DFT results

Formula & Space group & System & Theory & Remark & Effective mass of electrons [m_0] & measured \\
\hline
Ge$_2$SnTiO$_6$ & No. 123 & - & PBE & - & 0.29 & - \\
Pt$_2$TiS$_2$Se$_4$ & - & 2D slab, +1% uniaxial strain along the shortest lattice vector & LDA & doubtful: the k-points may have missed a band edge, or a crossing of bands & 1.05 & - \\
K2NaGaP2 & Ibam & +3% uniaxial strain along [010] & PBE & - & 0.17 & - \\
ordered Bi$_2$Se$_{0.5}$Te$_{2.5}$ & - & 2D slab, +1% uniaxial strain along the shortest lattice vector & PBE & - & 0.10 & - \\
ordered MgTe$_{0.25}$Se$_{0.75}$ & No. 160 & (0001)-plane biaxial strain: -3% & r2SCAN & - & 0.22 & - \\
scandium gallium oxide (ScGa$_3$O$_6$) & No. 146 & - & LDA & - & 0.30 & - \\
AlGa$_2$BN$_4$ & No. 6 & - & PBE & - & 0.35 & - \\
lithium bismuth hafnium oxide (LiBiHf$_2$O$_6$) & No. 12 & - & PBE & - & 1.57 & - \\
defect chalcopyrite HgGa2Se4 & I-4 & +2% biaxial strain in the (001) plane & r2SCAN & - & 0.14 & - \\
open-framework elemental silicon (Si24) & - & (100)-plane biaxial strain: +3% & GFN1-xTB (tight binding) & doubtful & 0.40 & unstrained Si (phase not stated): electron mass = 0.19 m_e (lowest value of the anisotropic mass) \\
gamma-CuI & F-43m & +1% biaxial strain in the (111) plane & GFN1-xTB (tight binding) & - & 0.17 & unstrained CuI (γ, zincblende, F-43m): electron mass = 0.3 m_e \\
ordered AlSe$_{0.5}$S$_{0.5}$ & No. 187 & - & PBE+D3(BJ) & - & 0.50 & - \\
calcium beryllium nitride (CaBe$_2$N$_2$) & No. 164 & - & PBEsol & - & 0.61 & - \\
In4TeSeS2 & P3m1 & - & LAK & - & 0.14 & - \\
hafnium tin oxide (HfSn$_3$O$_8$) & No. 65 & P = 4.5 GPa & r2SCAN & - & 0.24 & - \\
ordered W$_{0.5}$Mo$_{0.5}$SSe & No. 164 & ε_[1$\bar{1}$00] = -0.5%, uniaxial & r2SCAN+D3(BJ) & doubtful & 0.68 & - \\
ordered W$_{0.75}$Mo$_{0.25}$S$_{0.5}$Se$_{1.5}$ & No. 6 & ε_[010] = +4.5%, uniaxial & GFN1-xTB (tight binding) & - & 0.90 & - \\
ordered MoS$_{0.5}$Te$_{1.5}$ & No. 156 & (0001)-plane biaxial strain: -1% & rev-vdW-DF2 & doubtful & 0.52 & - \\
Ge$_3$TiO$_8$ & No. 10 & same cell size and shape as Ge$_3$HfO$_8$ & r2SCAN & - & 0.43 & - \\
LiPO2 & P3m1 & - & PBE+D3(BJ) & - & 1.21 & - \\
InGa3S4 & P3m1 & - & r2SCAN+D3(BJ) & doubtful & 0.53 & - \\
ordered Sn$_{0.2}$Si$_{0.8}$C & No. 160 & (11$\bar{2}$0)-plane biaxial strain: +2.4% & PBEsol & - & 0.37 & - \\
indium gallium aluminum nitride (In$_2$GaAl$_3$N$_6$) & No. 8 & (001)-plane biaxial strain: -3.6% & PBE & - & 0.21 & - \\
ordered CsCl$_{0.8}$I$_{0.2}$ & No. 123 & - & PBE & - & 0.43 & - \\
ordered W$_{0.75}$Mo$_{0.25}$Se$_2$ & No. 44 & (001)-plane biaxial strain: +0.5% & PBE+D3(BJ) & doubtful & 0.49 & - \\
ordered W$_{0.75}$Mo$_{0.25}$Se$_{1.5}$Te$_{0.5}$ & No. 156 & (0001)-plane biaxial strain: +0.75% & PBE+D3(BJ) & - & 0.55 & - \\
ordered Cd$_{0.5}$Zn$_{0.5}$SnO$_3$ & No. 146 & - & PBE & - & 0.18 & - \\
ordered InGa$_{0.5}$Al$_{0.5}$O$_3$ & No. 146 & (0001)-plane biaxial strain: -1.5% & PBEsol & - & 0.24 & - \\
ordered As$_2$Se$_{1.5}$S$_{1.5}$ & - & 2D slab, +4% uniaxial strain along the shortest lattice vector & GLLB-SC & - & 1.00 & - \\
Zr3GeO8 & Cmmm & - & PBEsol & - & 0.69 & - \\
cubic diamond (carbon) & - & (001)-plane biaxial strain: -1% & PBEsol+D3 & - & 0.39 & unstrained C (diamond, Fd-3m): electron mass = 0.386 m_e (single crystal, conductivity, time-resolved cyclotron resonance) \\
InS & - & sheet, +1.5% uniaxial strain in its plane, at right angles to a shortest lattice vector, other dimensions held & TPSS & - & 0.25 & - \\